Simulation summary

ZrO2:Ca (9.38 cat%) in the monoclinic P21/c phase with compensating V_O on 4.69% of sites (cell and ions relaxed to zero stress, single Zr29Ca3O61 SQS cell) was studied in r2SCAN, where its mean static relative permittivity at constant strain equals 19.5, its lowest principal static κ at fixed strain equals 17.0, its ε2^S (static, ε1^S ≤ ε2^S ≤ ε3^S, principal values) equals 20.1 and its largest principal static dielectric constant at fixed strain equals 21.3.
Within LDA, anatase-phase TiO2 in which 1 Ba and 2 Ta replace Ti atoms in a cell of 16 formula units (minimum-energy configuration among those examined, no residual stress, sp. gr. P1, anatase parent-cell axes (a ≤ b), monodomain at constant strain and 0 K) (remark: the same calculation in r2SCAN+rVV10 missed its lab check; the cell is polar, so this may be a frozen ferroelectric's response) is found to have a mean static relative permittivity of 32.9, a total (electronic + ionic) dielectric constant along a of 35.9, a static κ along the b axis of 41.4 and a c-axis static κ of 21.5.
polar o-Hf0.5Zr0.5O2 with 12.5% of the cations replaced by Ce ((001) layer biaxially strained by 0%, one Hf14Zr14Ce4O64 quasirandom cell, no configurational averaging) was studied in LDA (remark: not checked against measurements), where its mean static relative permittivity at constant strain equals 25.6, its ε⊥ (static, normal to the film plane, fixed strain) equals 27.5, its one third of the trace of the optical dielectric tensor equals 5.66, its εa at fixed strain (static, long axis) equals 22.2, its clamped static relative permittivity along b equals 27.1 and its static dielectric tensor component ε33 at fixed strain, with 3 along the polar axis c equals 27.5.
Within LDA, SrTiO3 in its perovskite form ((111) film at +2% biaxial strain, space group P1, pseudocubic axes a ≤ b ≤ c, single domain at 0 K and fixed strain) (remark: the same calculation in r2SCAN+rVV10 missed its lab check; a very soft mode makes the permittivity uncertain normal to the film; functionals disagree over twofold along one direction; functionals give different space groups; the cell is polar, so this may be a frozen ferroelectric's response; omits the quantum motion that keeps real SrTiO3 non-polar) is found to have a mean static relative permittivity of 336, a static out-of-plane permittivity of 219, a total (electronic + ionic) dielectric constant along a of 176, a static κ along the b axis of 510 and a c-axis static κ of 318.
Within LDA, lanthanum and tantalum co-doped tetragonal-phase ZrO2 (P42/nmc), at 6.25% and 6.25% of cation sites, respectively (cell and ions relaxed to zero stress, single Zr28La2Ta2O64 SQS cell) (remark: the same calculation in r2SCAN+rVV10 missed its lab check) is found to have a mean static relative permittivity at constant strain of 45.2, a lowest principal static κ at fixed strain of 25.1, an ε2^S (static, ε1^S ≤ ε2^S ≤ ε3^S, principal values) of 44.3 and a largest principal static dielectric constant at fixed strain of 66.0.
Within r2SCAN+rVV10, tetragonal (P42/nmc) ZrO2 doped with Mo on 12.5% of the cation sites and charge-compensating vacancies on 6.25% of the cation sites (cell and ions relaxed to zero stress, single Zr26Mo4O64 SQS cell) (remark: this method missed its lab check; the tetragonal cell is distorted, and is tetragonal only on average) is found to have a mean static relative permittivity at constant strain of 33.7, a lowest principal static κ at fixed strain of 25.9, an ε2^S (static, ε1^S ≤ ε2^S ≤ ε3^S, principal values) of 35.0 and a largest principal static dielectric constant at fixed strain of 40.1.
Within r2SCAN, P42/nmc tetragonal ZrO2, Sr on 6.25% of cation sites, compensating O vacancies on 3.12% of O sites (film constrained in plane to the (001) net of the polar phase, biaxially strained by -2%, own lowest-energy orientation, alloy modeled by one Zr30Sr2O62 SQS) (remark: the same calculation in r2SCAN+rVV10 missed its lab check) is found to have a mean static relative permittivity at constant strain of 47.9, a static permittivity normal to the film at fixed strain, with its fourfold axis in the film's plane of 71.7, a lowest principal static κ at fixed strain of 23.0, an ε2^S (static, ε1^S ≤ ε2^S ≤ ε3^S, principal values) of 38.8 and a largest principal static dielectric constant at fixed strain of 81.9.
ZrO2 in the monoclinic P21/c phase with cation-site fractions of 6.25% Y and 3.12% Ce and a compensating O-site vacancy fraction of 1.56% (cell and ions relaxed to zero stress, single Zr29Y2CeO63 SQS cell) was studied in r2SCAN+rVV10, where its mean static relative permittivity at constant strain equals 20.2, its lowest principal static κ at fixed strain equals 17.1, its ε2^S (static, ε1^S ≤ ε2^S ≤ ε3^S, principal values) equals 21.1 and its largest principal static dielectric constant at fixed strain equals 22.5.
Within PBEsol, tetragonal ZrO2 in P42/nmc with Ga at 6.25% and Sc at 6.25% of the cation sites and O vacancies at 3.12% of the O sites for charge neutrality (cell and ions relaxed to zero stress, single Zr28Ga2Sc2O62 SQS cell) (remark: the same calculation in r2SCAN+rVV10 missed its lab check) is found to have a mean static relative permittivity at constant strain of 32.4, a lowest principal static κ at fixed strain of 29.0, an ε2^S (static, ε1^S ≤ ε2^S ≤ ε3^S, principal values) of 33.2 and a largest principal static dielectric constant at fixed strain of 35.0.
monoclinic (P21/c) Hf0.5Zr0.5O2 with Sn on 6.25% of the cation sites and uncompensated vacancies on 1.56% of the O sites (stress-free, one quasi-random Hf15Zr15Sn2O63 cell) was studied in r2SCAN+rVV10 (remark: not checked against measurements), where its mean static relative permittivity at constant strain equals 19.2, its one third of the trace of the optical dielectric tensor equals 4.84, its lowest principal static κ at fixed strain equals 15.7, its ε2^S (static, ε1^S ≤ ε2^S ≤ ε3^S, principal values) equals 20.0 and its largest principal static dielectric constant at fixed strain equals 21.8.
HfO2 (polar orthorhombic Pca2₁) doped with Cr on 18.8% of the cation sublattice and charge-balanced by vacancies on 4.69% of O sites (cell and ions relaxed to zero stress, single Hf26Cr6O61 SQS cell) was studied in LDA, where its mean static relative permittivity at constant strain equals 21.5, its εa at fixed strain (static, long axis) equals 19.7, its clamped static relative permittivity along b equals 22.6 and its static dielectric tensor component ε33 at fixed strain, with 3 along the polar axis c equals 22.1.
Within PBEsol, tetragonal ZrO2 in P42/nmc with Gd at 3.12% and Ga at 3.12% of the cation sites and O vacancies at 1.56% of the O sites for charge neutrality (cell and ions relaxed to zero stress, single Zr30GdGaO63 SQS cell) (remark: the same calculation in r2SCAN+rVV10 missed its lab check) is found to have a mean static relative permittivity at constant strain of 43.8, a lowest principal static κ at fixed strain of 21.3, an ε2^S (static, ε1^S ≤ ε2^S ≤ ε3^S, principal values) of 53.2 and a largest principal static dielectric constant at fixed strain of 56.8.
P42/nmc tetragonal HfO2, Er on 6.25% of cation sites, compensating O vacancies on 1.56% of O sites (film constrained in plane to the (111) net of the polar phase, biaxially strained by +2%, own lowest-energy orientation, alloy modeled by one Hf30Er2O63 SQS) was studied in PBEsol (remark: the same calculation in r2SCAN+rVV10 missed its lab check; the tetragonal cell is distorted, and is tetragonal only on average), where its mean static relative permittivity at constant strain equals 28.3, its strain-clamped static relative permittivity normal to the film, c axis at about 55° to the normal equals 25.1, its lowest principal static κ at fixed strain equals 20.5, its ε2^S (static, ε1^S ≤ ε2^S ≤ ε3^S, principal values) equals 29.4 and its largest principal static dielectric constant at fixed strain equals 34.9.
a (001) TiO2/ZrO2 SL (anatase) (2 and 2 cation planes in turn, stress-free, space group P21/m, the ideal anatase cell's axes a ≤ b, single domain at 0 K and fixed strain) was studied in PBEsol (remark: the same calculation in r2SCAN+rVV10 missed its lab check), where its mean static relative permittivity equals 28.5, its static dielectric constant along the stacking direction equals 19.0, its total (electronic + ionic) dielectric constant along a equals 43.7, its static κ along the b axis equals 22.5 and its c-axis static κ equals 19.4.
Pca2_1 ZrO2:(Al,Si) with 6.25% Al and 3.12% Si on the cation sublattice and 1.56% charge-compensating V_O on the O sublattice (cell and ions relaxed to zero stress, single Zr29Al2SiO63 SQS cell) was studied in r2SCAN (remark: the polar phase is strongly distorted), where its mean static relative permittivity at constant strain equals 30.8, its εa at fixed strain (static, long axis) equals 20.6, its clamped static relative permittivity along b equals 31.1 and its static dielectric tensor component ε33 at fixed strain, with 3 along the polar axis c equals 40.8.
Within PBEsol, rutile-structured TiO2 ((111)-oriented single-domain C2/m film, biaxial misfit strain um = -0.5%, parent rutile axes ordered a ≤ b, 0 K, fixed-strain boundary conditions) (remark: the same calculation in r2SCAN+rVV10 missed its lab check; functionals disagree over twofold along one direction; its symmetry isn't settled; undoped rutile TiO2 comes out much too soft) is found to have a mean static relative permittivity of 442, a static out-of-plane permittivity of 650, a total (electronic + ionic) dielectric constant along a of 293, a static κ along the b axis of 293 and a c-axis static κ of 740.